DFT results

Formula & Space group & Case & Method & Remark & Result \\
\hline
amorphous gallium-zinc oxide (2:1 Ga:Zn) & - & H atom (of a hydroxyl; nearest O at 0.984 and 1.91 Å; its O has Ga at 1.85 Å (which has 4 O), Ga at 1.97 Å (4 O)) at interstitial H (charge -1; as a hydroxyl; nearest metals Ga at 2.5 Å, Ga at 2.5 Å, Zn at 2.9 Å, Ga at 3.0 Å and Ga at 3.2 Å) & LAK on r2SCAN geometries & such values missed their lab check, which had only other elements; a learned potential made the glass; metals trap two of the electrons, and in HSE06 such forms are almost never as stable as charge +1; includes a lasting rearrangement of the glass & ²H quadrupolar coupling constant (C_Q) 0.235 MHz; asymmetry parameter of the nuclear quadrupole interaction 0.09 \\
reaction MoF6(g) + 2 (CH3)3CNH2(g) → Mo(s) + 2 CH3C(CH2)CH3(g) + N2(g) + 6 HF(g) & - & - & optB88-vdW//rev-vdW-DF2 & this method missed its lab check, putting depositions too far uphill & reaction energy from total electronic energies 4.76 eV; Gibbs free energy change at 200 °C for gaseous reactants and products each at 1 bar 0.10 eV; Gibbs free energy change at 300 °C for gaseous reactants and products each at 1 bar -0.78 eV; Gibbs free energy change at 400 °C for gaseous reactants and products each at 1 bar -1.67 eV \\
Si (silicon) & Fd-3m, no. 227 & Sn_Si at the 90° Shockley partial, Burgers vector 1/6⟨112⟩, line along ⟨110⟩, glide plane (111), core structure: glide set, with the double-period reconstruction, one defect per 15.4 Å of line & r2SCAN & - & nearest-neighbor distance of Sn at the dislocation core, charge state 0 2.56 angstrom; net atomic charge of Sn at the dislocation core from Löwdin population analysis, charge state 0 0.17 e; lowest-energy site to core center distance (q = 0) 4.1 angstrom; excess Voronoi volume of its most stable site in the clean dislocation core, for charge state 0 6.6 % \\
amorphous SiO2 with 4.1 OH per nm² & - & reaction Mo(CO)6 → Mo(CO)5* + CO at a full inhibitor layer of pivalic acid (bound by tBuCOOH + OH* → C5H9O2* + H2O; 2.8 per nm²), 1.45 nm² cell & rev-vdW-DF2//r2SCAN+rVV10 & not checked against measurements; one patch of a glass that a learned potential made; the slab has a lower form & apparent activation energy relative to the separated reactants 1.74 eV; activation barrier relative to the adsorbed state 2.22 eV; TS energy on the inhibited surface relative to that on the uninhibited surface, each at its best site 1.22 eV; ΔE, separated reactants → adsorbed products 1.43 eV; ΔE_rxn (separated reactants → separated products) 1.60 eV \\
reaction Ru(chd)* + O* → Ru(cyclo[CH2CHCHCHCHCH])* + OH* on Ru(0001) & - & chd: 1,3-cyclohexadiene & optB88-vdW//rev-vdW-DF2 & the same calculation in rev-vdW-DF2 missed its lab check & E_TS − E_IS, with the reactants adsorbed separately as the initial state 1.38 eV \\
CH4 adsorbate on the Ni/Si-terminated NiSi(111) facet & - & - & detailed balance with unit sticking on optB88-vdW//rev-vdW-DF2 & the same calculation in rev-vdW-DF2 missed its lab check on binding energies & log10 k_des (s⁻¹) at 200 °C 10.7; log10 k_des (s⁻¹) at 300 °C 10.9; log10 k_des (s⁻¹) at 400 °C 11.0 \\
a-InGaZnO4 obtained at a quenching rate of 3 K ps⁻¹ & - & In atom (bonded to 5 O; 3.42 Å from the defect) at an O vacancy (charge +2; the missing O was bonded to 1 In, 1 Ga and 1 Zn; nearest metals Zn at 2.2 Å, Ga at 2.5 Å, In at 2.7 Å, Ga at 3.2 Å and In at 3.4 Å) & r2SCAN & not checked against measurements; a learned potential made the glass; without the cell's charged background, about 0.2 eV higher per unit of positive charge; with the core hole its sign may differ & ΔE_B(In 1s, initial state) with respect to the pristine-film In average 0.37 eV; In 1s BE shift (initial state only, same atom, defective minus pristine) -0.22 eV \\
interstitial molecular N2 in amorphous In-Ga-Zn-O with In:Ga:Zn of 4:1:1 & - & void-adjacent site where it sits as molecular N2 in charge state 0, neither N bonded to a metal, E_F at the CBM, relative to N2 gas & DD-PBE0 & a learned potential made the glass; not checked against measurements; without dispersion; one site in one model & E_form, charge state 0 0.81 eV \\
bixbyite In2O3 & Ia-3 & W on In's site, C2-symmetric In site, charge +3, no free-carrier scattering, 1e20 defects/cm³ & PBEsol (partly with r2SCAN force constants) + T-matrix and Boltzmann transport & the same calculation in r2SCAN missed its lab check on dopants that give free carriers; the defect's scattering is probably a little low & κ_lat at room temperature with the defect modeled as a pure force-constant perturbation 10.5 W/(m K) \\
gold cluster containing 4 atoms, supported on copper(111) & - & lowest-lying isomer found, unreacted with the support & r2SCAN+rVV10 & this method missed its lab check; a larger cell may hold a lower, longer shape & energy per atom to break the cluster up completely into isolated adatoms on the surface 0.14 eV; energy to remove one atom from the cluster as an isolated adatom 0.17 eV; excess energy per atom relative to the bulk metal 0.22 eV; cluster binding energy per atom with respect to atoms in vacuum (> 0 if bound) 3.60 eV; binding energy relative to separate adsorbed clusters of 2 and 2 atoms (positive if bound) 0.42 eV \\
amorphous MgSiO3 network & - & reaction Si-O + HF → Si-F + H-O of one molecule with one Si-O bond, at one 1.65 Å bond picked for a low transition state, with the attacked Si bonded to 4 O, and the leaving O to 1 Si and 2 Mg at angles of 93° and 113° to the bond, in the product & r2SCAN+rVV10 & a learned potential made the glass; other bonds change too; the molecule splits at another bond first & separation between the Si under attack and the departing O 3.06 angstrom; Si–F distance (attacked atom to the molecule's F) 1.69 angstrom; distance of the transferred hydrogen atom from the molecule's fluorine atom 3.29 angstrom; O···H distance (leaving atom to transferred atom) 0.98 angstrom \\
zinc-blende silicon carbide & - & Ni_Si center, total magnetic moment 0 μB for q = +2 and 1 μB for q = +1 & DD-r2SCAN & such values missed their lab check & Franck–Condon relaxation energy in charge state +2 after a vertical transition from charge state +1 0.24 eV; S_HR in charge state +2, from the geometry of charge state +1 3.8; 1D effective phonon energy ħΩ, charge +2, +2/+1 CCD 52 meV; Franck–Condon relaxation energy in charge state +1 after a vertical transition from charge state +2 0.26 eV; S_HR in charge state +1, from the geometry of charge state +2 3.9; 1D effective phonon energy ħΩ, charge +1, +2/+1 CCD 56 meV \\
gaseous ZrCl3(NC4H8) & - & name: trichloro(pyrrolidino)zirconium & binary-encounter-Bethe (BEB) theory on Hartree-Fock orbitals with an ωB97M-V threshold & not checked against measurements; Hartree-Fock's electronic state may differ from DFT's & total electron impact ionisation cross-section at 10 eV 0.134 Å²; total electron impact ionisation cross-section at 12 eV 0.432 Å²; total electron impact ionisation cross-section at 15 eV 2.49 Å²; total electron impact ionisation cross-section at 20 eV 8.00 Å²; total electron impact ionisation cross-section at 30 eV 15.8 Å²; total electron impact ionisation cross-section at 50 eV 22.4 Å² \\
bare Ir(111) & - & surface Ir atom (bonded to 9 Ir, and to C of the adsorbate; 0.1 Å above the adsorbate-free surface's top heavy atom) beside reacted ZnEt2 (split into C2H5Zn (on Ir) and C2H5 (on Ir)), coverage 0.98 per nm² & PBEsol ΔSCF on r2SCAN+rVV10 geometries & its lab check passed, but had no case like this; other products may be lower & binding energy of the Ir 4f7/2 photoemission line (zero at the Fermi level, calibrated using one measured line) 60.49 eV; E_B(Ir 4f7/2) − E_B(substrate Ir 4f7/2) -0.32 eV \\
sinoite (disilicon dinitride oxide) & - & Cl_i center & r2SCAN with HSE06 band edges & a lower state may be missing & zero-phonon line (ZPL) for electron capture at q = 0 4.60 eV; Franck–Condon shift for electron capture at charge 0 1.40 eV; mean phonon energy ħω for electron capture at q = 0 72 meV; Huang–Rhys factor S (lower bound, electron capture, q = 0) 19.4; classical nonradiative multiphonon (NMP) barrier for electron capture in charge state 0 1.83 eV; emission linewidth at room temperature for electron capture by the 0 charge state 0.79 eV \\
TiSi2 & Cmcm & Si on Ti's site & PBEsol + dilute-defect thermodynamics & not checked against measurements & apparent defect formation energy at 300 °C, stoichiometric composition 2.60 eV; effective formation energy at 300 °C with 0.2 at.% excess Si 1.02 eV; effective formation energy at 300 °C with 0.2 at.% excess Ti 4.86 eV \\
Si(001)–SiO2 interface model 3 & - & Si atom (bonded to 3 Si at 2.31 to 2.38 Å; 0.0 Å from the defect's centre; 0.7 Å into the Si from the interface) at a Si dangling bond (backed by three Si, a centre of the Pb family) (charge -1; 0.7 Å into the Si from the interface) in a stack & PBEsol ΔSCF on HSE06 geometries & atoms' shifts narrowly missed their lab check; one small model of the interface; the frozen core made Si's shifts 12% too large in test molecules & XPS binding-energy shift of Si 2p from the same atom's defect-free value -1.31 eV; initial-state contribution to the Si 2p core-level shift relative to the same atom without the defect -1.07 eV; final-state contribution to the Si 2p core-level shift relative to the same atom without the defect -0.24 eV \\
β-Si3N4(0001) (θ_F = 6.0 nm⁻², θ_NH = 6.0 nm⁻²) & - & ligand transfer F* + BCl3 → Cl* + BFCl2, which hands Cl to a top Si atom (originally bonded to 3 N and 1 F), 1.50 nm² surface cell & ωB97M-V//r2SCAN+rVV10 with a CCSD(T) cluster correction & not checked against measurements & reactant adsorption energy before reaction (negative means binding) -0.40 eV; ΔE_rxn (separated reactants → separated products) 0.05 eV; reaction energy from the separated reactants to the adsorbed products, before desorption -0.24 eV; E_des of the gaseous product 0.29 eV \\
Ir3Li & Imm2, no. 44 & r2SCAN-relaxed structure, a < c < b & LAK & - & ρ₀λ product along a (constant mean free path approximation) 5.63 ×10⁻¹⁶ Ω m²; product of bulk resistivity and electron mean free path for current along b, with constant mean free path 11.1 ×10⁻¹⁶ Ω m²; product of bulk resistivity and electron mean free path for current along c, with constant mean free path 8.76 ×10⁻¹⁶ Ω m²; resistivity-mean free path product ρλ in the constant-λ approximation (from the orientationally averaged conductivity) 7.86 ×10⁻¹⁶ Ω m² \\
rutile germanium dioxide & - & Zr_Ge center, most stable geometry for each charge state & r2SCAN & not checked against measurements & relaxation volume in charge state 0 10.9 Å3; slope of the defect formation energy versus biaxial strain in the (001) plane (tensile positive) for charge state 0 -165 meV/%; strain coefficient of the formation energy for uniaxial stress along [100], tension positive, charge state q = 0 -44 meV/% \\
Si_W substitutional defect in amorphous WN & - & mean across local environments, one per site & PBEsol on r2SCAN geometries & not checked against measurements; a learned potential made the glass; some hops don't start from their lowest state; sites were chosen for an easy hop of the host's atom & energy barrier for hopping into an adjacent W vacancy 0.42 eV \\
aqueous [Ta(HPO4)(OH)3(H2O)2] & - & distorted octahedral, singlet, ligand bound by 1 phosphoryl O, protonated at phosphoryl O; ligand, in any protonation state: phosphate & ωB97M-V/SMD//B3LYP-D4 with no outer waters & - & HOMO energy -10.511 eV; E(LUMO) (may correspond to a diffuse state) 0.632 eV; solvation free energy (continuum model) -236.1 kJ/mol; electric dipole moment 17.95 D \\
atomic Cl adsorbed on Si0.5Ge0.5(100)-(2×1), with one Cl on each dimer atom & - & adsorbate surface density 0.82 × 10¹⁸ m⁻² & r2SCAN+rVV10 & distant slab atoms move, so it may depend on the cell's size; one random arrangement of the alloy; a bond of the surface opens & substrate deformation energy E_def,sub 1.91 eV; interaction energy (E_int) of the distorted fragments, adsorbate and surface -3.82 eV; nonlocal vdW term of the adsorption energy -0.20 eV; change in zero-point vibrational energy on adsorption 0.04 eV; largest harmonic wavenumber of the adsorbed species 533 cm-1 \\
MoP (molybdenum phosphide) & P-6m2, no. 187 & freestanding 0.8-nm-thick (0001)-oriented thin film, 5 atomic planes, Mo termination on each side, ordered N adsorption on the top surface at 5.5 atoms nm⁻², [1-100] transport at 300 K & PBEsol on rescaled r2SCAN geometries & not checked against measurements & width-normalized ballistic conductance at ΔE_F = -0.2 eV 6.30 G₀/nm; width-normalized ballistic conductance at ΔE_F = -0.1 eV 5.59 G₀/nm; width-normalized ballistic conductance at ΔE_F = +0.1 eV 5.16 G₀/nm; width-normalized ballistic conductance at ΔE_F = +0.2 eV 5.45 G₀/nm \\